DFT results

Compound & Symmetry & Case & Method & Remark & Result \\
\hline
BiCoSe & Pmn21 & - & r2SCAN & - & elastic tensor component C$_{11}$ 148 GPa; elastic tensor component C$_{12}$ 65.5 GPa; elastic tensor component C$_{13}$ 38.4 GPa; elastic tensor component C$_{22}$ 138 GPa; elastic tensor component C$_{23}$ 33.9 GPa; elastic tensor component C$_{33}$ 187 GPa \\
C17H19N & P-1 & - & r²SCAN+rVV10 & - & Bader volume averaged over C sites 10.2 Å3; Bader volume averaged over H sites 6.6 Å3; Bader volume averaged over N sites 13.1 Å3 \\
EuMnI$_{4}$ & P2/m & - & r²SCAN+U+rVV10 & - & mean net atomic charge of Eu from Bader analysis 1.46 e; mean net atomic charge of Mn from Bader analysis 1.22 e; mean net atomic charge of I from Bader analysis -0.67 e \\
Ca$_{5}$Zn$_{3}$ & P4/mmm & - & r2SCAN & - & Ca 3d projected DOS at the Fermi level (states/eV per Ca atom) 0.75; Zn 3d projected DOS at the Fermi level (states/eV per Zn atom) 0.007 \\
Rb$_{7}$ZrP$_{4}$ & Pmn2$_{1}$ & - & r²SCAN+rVV10 & - & minimum zirconium–phosphorus bond distance d$_{min}$ 2.53 Å; minimum rubidium–phosphorus bond distance d$_{min}$ 3.25 Å; d$_{NN}$(Rb–Rb) 3.38 Å \\
MoIr$_{3}$ & Pmmn & - & r2SCAN & - & lightness (L*) 83; a* 0.00; color parameter b* -2; CIELAB chroma C* 2 \\
Ti4W2Al3C3 & C2/c & - & r2SCAN & - & Bader volume averaged over Ti sites 9.7 Å3; Bader volume averaged over W sites 18.4 Å3; Bader volume averaged over Al sites 17.4 Å3; Bader volume averaged over C sites 11.0 Å3 \\
double perovskite Ca$_{2}$InSbO$_{6}$ & - & - & r2SCAN & - & zz component of the Ca electric-field-gradient tensor in its principal axis system -2.73 ×10²¹ V/m²; EFG asymmetry (Ca) 0.30; Ca quadrupolar coupling constant C$_{Q}$ (absolute value) 2.69 MHz; highest zero-field quadrupole resonance frequency of the Ca nuclei 0.571 MHz; zz component of the In electric-field-gradient tensor in its principal axis system -2.10 ×10²¹ V/m²; EFG asymmetry (In) 0.80 \\
C14 Laves phase Li$_{2}$Ca & - & - & r2SCAN & - & bulk modulus 16 GPa \\
SrEu$_{2}$SbI$_{3}$ & P4/mmm & recoil-free γ-ray resonance absorption by antimony-121 & r²SCAN+rVV10 & - & isomer shift at Sb nuclei (InSb standard) 1.50 mm/s; antimony nuclear quadrupole coupling e²Qq -0.08 mm/s; zz component of the Sb electric-field-gradient tensor in its principal axis system 0.187 ×10²¹ V/m²; EFG asymmetry (Sb) 0.00 \\
In$_{6}$Ga & C2/m & - & r2SCAN & - & per-atom electron population of the occupied In(5s) states 1.2; occupied In 5s band centre relative to E$_{F}$ -4.78 eV; per-atom electron population of the occupied In(5p) states 1.7; occupied In 5p band centre relative to E$_{F}$ -3.42 eV; per-atom electron population of the occupied Ga(4s) states 1.3; occupied Ga 4s band centre relative to E$_{F}$ -5.50 eV \\
URhGe & Pnma & - & r2SCAN & - & formation energy from the elements -0.7 eV per atom \\
Sr$_{2}$Pd$_{3}$CuSn$_{4}$ & P-4m2 & - & r2SCAN & - & unscreened Drude ħω_p 4.88 eV; minimum unscreened plasma energy over polarizations 3.44 eV; lowest plasmon frequency 11.94 eV; negative of the ratio of the real to the imaginary part of the permittivity at 633 nm 1.1; percentage of solar radiation absorbed by an opaque slab 34 %; visible light transmittance of a 10 nm film 45 % \\
LaPdCuAl$_{2}$ & P4/nmm & - & r2SCAN & - & per-atom electron population of the occupied Cu(3d) states 9.7; occupied Cu 3d band centre relative to E$_{F}$ -3.41 eV; per-atom electron population of the occupied Al(3p) states 2.3; occupied Al 3p band centre relative to E$_{F}$ -2.58 eV \\
Na$_{2}$Ti(OH)$_{6}$ & R-3 & - & r²SCAN+rVV10 & - & formation energy from the elements -1.7 eV per atom \\
Sc$_{2}$PdSn & P2$_{1}$/m & - & r2SCAN & metallic, and in good metals electrons carry most of the heat & B/G 2.23; longitudinal sound velocity v$_{L}$ 4.84 km s⁻¹; shear-wave speed c$_{s}$ 2.56 km s⁻¹; v$_{m}$ 2.86 km s⁻¹; Debye temperature (Θ$_{D}$) 309 K; minimal lattice thermal conductivity (k$_{min}$) 0.73 W/(m·K) \\